We ran LAK on r²SCAN geometries on an O atom (bonded to 2 In and 1 Ga at 1.86 to 2.15 Å) in amorphous InGaZnO4 of low density (4.75 g/cm³) (defect-free, quenched sample 4) (remark: such values missed their lab check; a learned potential made the glass) and found that its ¹⁷O NMR quadrupolar coupling parameter C_Q is 5.62 MHz.